First-principles data

Bi2MnZr3Hf3 (P-62m, #189)
functional: r2SCAN
mean atomic volume: 22 Å3/atom

Sn3Ca2Sr5N2 (Cmmm, #65)
functional: r2SCAN
zz component of the Ca electric-field-gradient tensor in its principal axis system: -7.88 ×10²¹ V/m²
Ca-site field-gradient asymmetry parameter: 0.10
magnitude of e²qQ/h at the Ca site: 7.77 MHz
maximum calcium nuclear quadrupole resonance (NQR) frequency: 1.66 MHz
zz component of the N electric-field-gradient tensor in its principal axis system: 1.90 ×10²¹ V/m²
N-site field-gradient asymmetry parameter: 0.10

Cr2ScMnSe6 (R3, #146)
functional: r2SCAN
magnitude of e²qQ/h at the Sc site: 0.347 MHz
maximum scandium nuclear quadrupole resonance (NQR) frequency: 0.074 MHz

Sn2La6SbTe3 (C2/m, #12)
functional: r²SCAN+rVV10
Te 5s partial density of states at the Fermi level per eV per Te atom: 0.001
Te 5p partial density of states at the Fermi level per eV per Te atom: 0.044